Simulation summary

compound, case, method, remark, shortest adsorbate–surface Cl–Ga distance [angstrom], largest change in Si–Cl bond distance upon adsorption [angstrom], largest change in Si–H bond distance upon adsorption [angstrom]
SiH2Cl2 on an initially clean (110) surface of GaSb, "undissociated, 0.63 molecules/nm²", r2SCAN+rVV10, "at best metastable, as a reacted form is lower in r2SCAN+rVV10", 2.94, 0.032, -0.004